* zinc blende gallium phosphide, manganese-on-gallium substitution, charge 0, spin 2, about C3v symmetry, nucleus: Ga with 4 P at 2.36 to 2.37 Å, 3.86 Å from the atom with the most spin, mean of 3 alike: PBEsol on HSE06 geometries (remark: the isotropic part lacks core polarization) ⁶⁹Ga isotropic hyperfine coupling 20.9 MHz, Ga-69 dipolar hyperfine constant A$_{dip}$ (A∥ = A$_{iso}$ + 2A_dip) 0.97 MHz